Cu(100) with 3.9 Cl per nm² on its terrace, etch step *CuCl + *Cl → CuCl2(g) (the Cu is an adatom, and takes Cl from the terrace), 1.01 nm² cell by rev-vdW-DF2//r²SCAN+rVV10 (remark: not checked against measurements; a higher saddle may lie on the way) → ΔE‡ 0.16 eV, reverse activation barrier relative to the adsorbed products 0.29 eV
clean Ru(0001) surface, reaction Hf(NMe2)4 → Hf(NMe2)3* + NMe2* (Hf(NMe2)4 = tetrakis(dimethylamido)hafnium) at a full inhibitor layer of 1-hexyne (bound by BuCCH → C6H9* + ½ H2; 6.3 per nm²), less one molecule per cell,, lateral cell area: 1.57 nm² by r²SCAN+rVV10 (remark: not checked against measurements; from a constrained structure, not a true saddle) → saddle-point energy relative to the isolated reactants 5.28 eV, energy barrier with respect to the adsorbed state 5.88 eV, inhibitor-induced shift in transition-state energy (inhibited minus uninhibited surface, each at its best site) 8.47 eV
SrTiO<sub>3</sub> in the perovskite structure with 4 La and 4 Al substituting for Sr and Ti, respectively, per 8 f.u., single SQS, fully relaxed, space group Cc, pseudocubic a ≤ b ≤ c by DFT-PBEsol (remark: the same calculation in PBEsol on the r2SCAN+rVV10 structure missed its lab check) → electronic contribution to the permittivity along a 5.24, b-axis optical permittivity 5.34, c-axis electronic dielectric constant 5.34
amorphous In-Ga-Zn oxide (In:Ga:Zn = 3:1:1), O vacancy (charge +1; the missing O was bonded to 3 In and 1 Ga; nearest metals In at 1.9 Å, Ga at 2.0 Å, In at 2.7 Å, In at 2.7 Å and In at 3.6 Å) by HSE06 on r²SCAN geometries (remark: not checked against measurements; a learned potential made the glass; this form is never the stable one in HSE06) → RMS field spread σ<sub>B</sub> of the whole In, Ga and H EPR hyperfine pattern about its center of gravity 262.9 mT, standard deviation σ of the entire In, Ga and H hyperfine pattern in ESR after removing the nucleus with the largest contribution 22.8 mT, effective fraction of the ~170-atom cell over which the spin is delocalised (participation ratio) 0.050
one Ag atom on a free-standing 1H-MoS<sub>2</sub> sheet with an isolated Mo vacancy, adsorption site, 80-atom periodic sheet by HSE06+rVV10 on r²SCAN+rVV10 geometries → top filled electronic level, measured from the vacuum level on the side where the atom sits -5.94 eV, lowest unoccupied eigenvalue aligned to the electrostatic vacuum potential on the atom's side -5.07 eV
Cl-exchanged Si(100)-(2×1):H (one H per dimer atom) with 1.7 H per nm² converted to Cl, reaction H(surface) + 1/2 Cl2(g) → Cl(surface) + 1/2 H2(g), lateral cell area of 1.18 nm² by r²SCAN+rVV10 (remark: this method missed its lab check on metals) → mean ΔE<sub>rxn</sub> from zero up to this coverage -1.81 eV
α-quartz SiO2 in P3221, C on O's site next to Ga on Si's site, charge 0, spin 1/2, about C1 symmetry, nucleus: O with 2 Si at 1.60 to 1.61 Å, 2.86 Å from the atom with the most spin by r²SCAN on HSE06 geometries → ¹⁷O NQCC -5.19 MHz, site spin magnetisation (Voronoi-cell integration) 0.016 electrons
aqueous conversion of [SrCl(H2O)7]⁺ (square antiprismatic, singlet) to [SrCl(H2O)5]⁺ (octahedral, singlet), any H2O consumed or released counted as liquid water by PBE0-D3(BJ)/SMD//B3LYP-D4 with no outer waters (remark: not checked against measurements) → standard Gibbs energy difference (products − reactants) at 25 °C 1.7 kJ mol⁻¹
gas-phase dissociative electron attachment e⁻ + pyrrolidine → C4H8N⁻ (SMILES [CH]1CCCN1) + H by ωB97M-V//ωB97X-D3(BJ) (remark: not checked against measurements) → thermochemical threshold E<sub>th</sub>(0 K) 4.15 eV
B interstitial at the Σ5 (210)/[001] symmetric tilt GB in NiSi<sub>2</sub> (fluorite structure), 1.30 nm² per solute atom by DFT-r2SCAN (remark: not checked against measurements; the fracture surfaces are metastable; the cut leaves faces that lie above the crystal's plain ones) → Rice-Wang change in cleavage work per impurity atom (negative when embrittling), impurity at its minimum-energy site on either cleaved surface 0.37 eV, ΔW<sub>sep</sub> per unit area with the solute on its preferred fracture surface, at the most stable site 0.05 J/m2, free-surface segregation energy ΔE<sub>seg</sub>^FS in NiSi<sub>2</sub>, relative to the solute on an interstitial bulk site, for the most stable site on either fracture surface (negative = segregation favored) -3.30 eV
SiH3(NEt2) adsorbed on hydroxylated monoclinic HfO2(-111), with 2.3 terminal OH and 2.3 bridging OH per nm², coverage 0.76 per nm², intact by HSE06-D3//r²SCAN+rVV10 (remark: not checked against measurements) → E<sub>slab</sub>+ads − E<sub>slab</sub> − E<sub>ads</sub>,free -1.75 eV
CCHCHCHCHCC* on Mo(110) by r²SCAN+rVV10//rev-vdW-DF2 (remark: the same calculation in rev-vdW-DF2 missed its lab check) → formation energy referenced to gas-phase CH<sub>4</sub> and H<sub>2</sub> 6.03 eV
the reaction WOI2* → WI2* + O* on Si-terminated tetragonal WSi2(112) by rev-vdW-DF2 (remark: the saddle has no imaginary mode on a rigid slab; the barrier may be too low, as DFT didn't follow the whole path) → breaking W-O bond distance at the TS 3.23 Å, net Bader charge of the adsorbate at the transition state -1.77 e, ΔZPE‡ (forward) -0.02 eV
clean W(110) surface, reaction Si(nPr)Cl3 → SiC3H7Cl* + Cl* + Cl* (in which further bonds part too; Si(nPr)Cl3 = trichloro(propyl)silane), lateral cell area 1.13 nm², under 10 Pa of gas by transition-state theory on r²SCAN+rVV10 (remark: this method missed its lab check on sticking probabilities; a lower path may exist; other bonds change too) → log10(net TOF / s⁻¹) at 150 °C, without competing reactions 4.3, log10(net TOF / s⁻¹) at 250 °C, without competing reactions 4.0, log10(net TOF / s⁻¹) at 350 °C, without competing reactions 3.5, log10(net TOF / s⁻¹) at 450 °C, without competing reactions 3.0
bond scission in a free Sn(OH)<sub>3</sub> molecule to form Sn(OH)<sub>2</sub> and OH by CCSD(T)//ωB97X-D3(BJ) (remark: not checked against measurements) → bond dissociation energy at 0 K 1.77 eV
W on Mo's site in free-standing monolayer 2H-MoS2 by rev-vdW-DF2 (remark: a lower bound, as the guest's own compounds aren't counted; not checked against measurements) → E<sub>f</sub> (q = 0, Mo-rich, μ_W = μ(bcc W)) 0.17 eV, E<sub>f</sub> (q = 0, S-rich, μ_W = μ(bcc W)) -2.51 eV
hexagonal lanthanum oxide, point defect Pd<sub>i</sub> by DFT-r2SCAN (remark: the spin is unsure; a lower state may be missing) → Pd site-projected magnetic moment inside the PAW augmentation sphere, defect charge +1 0.65 μB
AlCl3 adsorbed on AlN(0001) with 3/4 ML F (three F per four top Al atoms), coverage 1.00 per nm², reacted: split into AlCl2 (on Al and F) and Cl (on Al), 1 Al-Cl bond opened by HSE06-D3//r²SCAN+rVV10 (remark: not checked against measurements; the slab has an unscreened polarization field; counts from the monomer, though the vapour can be largely dimers; other products may be lower) → reactive adsorption energy from the gas (negative if exothermic) -4.11 eV
amorphous Ga-Zn oxide (Ga:Zn = 5:1), Ga atom (bonded to 4 O; 3.17 Å from the defect) at interstitial H (charge +1; as a hydroxyl; nearest metals Ga at 2.4 Å, Zn at 2.4 Å, Ga at 2.6 Å, Ga at 3.1 Å and Ga at 3.2 Å) by DFT-r2SCAN (remark: not checked against measurements; a learned potential made the glass; without the cell's charged background, about 0.2 eV higher per unit of positive charge; with the core hole its sign may differ) → initial-state Ga 1s core-level binding energy shift relative to the Ga average in the defect-free film 0.14 eV, defect-induced initial-state shift in the Ga 1s binding energy of the same atom 0.22 eV
breaking of the Si-O bond in a cluster model of SiO<sub>2</sub>, Si(OSiH<sub>3</sub>)F<sub>2</sub>-OSiH<sub>3</sub>, on reaction with HF in the aqueous phase, 1 further explicit water, etchant at 1 mol/L, associative path by ωB97M-V/SMD//B3LYP-D4 (remark: this method missed its lab check) → G(reactant complex) − G(separated reactants) at 25 °C 22.3 kJ mol⁻¹, Gibbs free energy at 25 °C of adduct intermediate Int1 referenced to the infinitely separated reactants 46.9 kJ mol⁻¹, Gibbs free energy of the second transition state (H transfer) relative to the separated reactants at 25 °C 49.6 kJ mol⁻¹, second-intermediate free energy referenced to the free reactants (adduct, 25 °C) 31.6 kJ mol⁻¹, ΔG(TS3, Si–O cleavage) vs. separated reactants at 25 °C 35.9 kJ mol⁻¹, G(product complex) − G(separated reactants) at 25 °C 28.0 kJ mol⁻¹
RuAl2 in I4/mmm, r2SCAN structure by r²SCAN with spin–orbit coupling (remark: its Fermi surface is small, so slight doping could change this greatly; it has a gap, or nearly one, in some functional, so may be no metal) → average Fermi velocity 2.79 ×10⁵ m/s
the gas-phase dissociation Ru(C6H6)(chd) → Ru(chd) + C6H6, chd: 1,3-cyclohexadiene by B2GP-PLYP-D3(BJ)//ωB97X-D3(BJ) (remark: not checked against measurements) → bond dissociation energy at 0 K 3.49 eV
an O vacancy near the interface of Hf0.5Zr0.5O2/SiO2 on Si(001), 4.6 Å into the amorphous Hf0.5Zr0.5O2 from interface 2, the first interface of SiO2 with Hf0.5Zr0.5O2, total charge +1, reaction: H in the O vacancy → the vacancy + H on a nearby anion by DFT-HSE06 (remark: one path at one site in one model; an end point may not be fully relaxed; more than one step, with one saddle converged; the path dips below its start; the reactants have a lower arrangement; not checked against measurements) → activation energy of the forward reaction 1.50 eV
HfO2/SiO2 on Si(001) (model 2), O atom (bonded to 1 Si at 1.64 Å and 2 Hf at 2.10 to 2.40 Å; 1.3 Å into the amorphous SiO2 from the SiO2/HfO2 interface nearest the channel's upper face) in a stack by HSE06 ΔSCF (remark: atoms' shifts narrowly missed their lab check; one small model of the interface) → O 1s binding energy shift with respect to the average peak position within the amorphous SiO<sub>2</sub> on the upper surface of the channel -0.43 eV